Calculated properties

Calculations on the etch step *WO2 + *F → WO2F(g) (the W is an adatom, and takes F from the terrace) on W(110) with 3.5 F/nm² on the terrace (1.13 nm² cell) with rev-vdW-DF2//r2SCAN+rVV10 (remark: not checked against measurements; the open-shell product is less sure) yield a ΔE_r for forming the separated products of 4.99 eV and a product desorption energy of 5.20 eV.

Calculations on the reaction O-H* + WCl5 → O-WCl4* + HCl at a full inhibitor layer of acetylacetone (enol) (bound by Hacac + OH* → C5H7O2* + H2O; 3.6 per nm²) on a-Al₂O₃ with an OH site density of 7.2 sites/nm² (1.11 nm² cell) with HSE06-D3(BJ)//r2SCAN+rVV10 (remark: not checked against measurements; a surface atom is drawn up, over an unknown barrier; one patch of a glass that a learned potential made; the slab has a lower form) yield a final-state energy with products adsorbed, relative to reactants at infinite separation of -0.63 eV and an energy of the separated products relative to the separated reactants of -0.35 eV.

Calculations on CHCCHCHC* dissociation into CCHCHC* and CH* on Ni(111) with RPBE//rev-vdW-DF2 (remark: not checked against measurements) yield a reaction energy with each species adsorbed separately of 0.55 eV.

With HSE06-D3(BJ)//r2SCAN+rVV10, we obtain for the reaction [C5H7O2]* + HfCp2Me2 → Me* + [C5H7O2]Hf(C5H5)2Me* (HfCp2Me2 = bis(cyclopentadienyl)dimethylhafnium) at a full inhibitor layer of acetylacetone (enol) (bound by Hacac + OH* → C5H7O2* + H2O; 3.3 per nm²), less one molecule per cell, on a-HfO₂ with an OH site density of 6.7 sites/nm² (1.19 nm² cell) (remark: not checked against measurements; a product has no bond to the surface, and might desorb; one patch of a glass that a learned potential made) a final-state energy with products adsorbed, relative to reactants at infinite separation of -0.13 eV.

Calculations on the reaction Si-N + HF → Si-F + H-N of one molecule with one Si-N bond in a-SiOCN containing 11 at.% H (Si₄₀O₄₀N₁₈C₁₀H₁₄ cell) (at one 1.77 Å bond picked as typical, with the attacked Si bonded to 1 O, 2 N and 1 C, and the leaving N to 3 Si at angles of 107° and 122° to the bond) with r2SCAN on r2SCAN+rVV10 geometries (remark: the same calculation in r2SCAN+rVV10 missed its lab check on reaction energies; the glass is a bond-switching model; the molecule splits at another bond first; the attacked bond doesn't fully break) yield a product-state energy with the free molecule plus empty glass as the zero of energy (negative = more stable) of 0.38 eV.

With rev-vdW-DF2//r2SCAN+rVV10, we obtain for the reaction O-[C6H11]* + MoO2Cl2 → O-MoOCl2(O[C6H11])* at a full inhibitor layer of 3-hexyne (bound by hexyne + H* → C6H11*; 2.7 per nm²), less one molecule per cell, on a-TiO₂ with an OH site density of 4.1 sites/nm² (1.46 nm² cell) (remark: not checked against measurements; one patch of a glass that a learned potential made) a final-state energy with products adsorbed, relative to reactants at infinite separation of -0.87 eV.

With PBE0-D3(BJ) on r2SCAN+rVV10 geometries, we obtain for the reaction Si-CH3 + HCl → Si-Cl + CH4 of one molecule with one Si-CH3 bond in organosilica glass (SiCOH) with equimolar CH3 and Si (model composition Si₂₂C₂₂O₃₃H₆₆) (mean over 3 typical bonds) (remark: the same calculation in r2SCAN+rVV10 missed its lab check on reaction energies; the glass is a bond-switching model) a reaction energy ΔE (from the isolated molecule and bare glass, byproduct released as gas, negative if favorable) of -1.05 eV.

Calculations on the reaction O-H* + SiMe2(NMe2)2 → O-SiMe2(NMe2)* + HNMe2 (SiMe2(NMe2)2 = bis(dimethylamino)dimethylsilane) on Ru(0001) surface covered by disordered RuO₂ with 3.8 OH/nm² (Ru native-oxide model) (1.57 nm² cell) with RPBE//r2SCAN+rVV10 (remark: not checked against measurements; its electronic state is in doubt; one patch of a glass that a learned potential made) yield an energy of the separated products relative to the separated reactants of -0.34 eV.

Calculations on the surface reaction cyclo[C(CCH)CHCHCHCH](ads) → cyclo[C(CCH)CCHCHCH](ads) + H(ads) on CoAl(110) with mixed Al/Co termination with r2SCAN+rVV10//rev-vdW-DF2 (remark: not checked against measurements; the slab's lower magnetic state isn't used) yield a reaction energy with each species adsorbed separately of 0.10 eV.

Calculations on the reaction Ru(cyclo[C(CHCH3)CHCHCHCHCH])* → Ru* + cyclo[C(CHCH3)CHCHCHCHCH]* on Ru(10-11) with RPBE//rev-vdW-DF2 (remark: this method puts whole depositions too far uphill) yield a reaction energy with each species adsorbed separately of -0.14 eV.

With optB88-vdW//r2SCAN+rVV10, we obtain for the reaction HfCl4 → HfCl3* + Cl* on cobalt (0001) with 100% of its fcc hollows filled by adsorbed H (0.84 nm² cell) (remark: not checked against measurements) a final-state energy with products adsorbed, relative to reactants at infinite separation of 0.41 eV.

Calculations on the reaction Al(CH3CH(CH2)CH3)2(EtCp)* → Al(CH3CH(CH2)CH3)(EtCp)* + CH3CH(CH2)CH3* on Al/Ir-terminated IrAl(110) with r2SCAN+rVV10//rev-vdW-DF2 (remark: this method puts whole depositions too far uphill) yield a reaction energy with each species adsorbed separately of -0.41 eV.